{"compound": "six-coordinate site of α-AlF3(01-12)", "system": "reaction Al(OiPr)3* → Al vacancy + Al(OiPr)3(g) at a top Al atom (originally bonded to 6 F), 1.92 nm² cell", "method": "ωB97M-V//r2SCAN+rVV10", "remark": "not checked against measurements; a state may be metastable", "desorption energy of the volatile etch product [eV]": 5.59}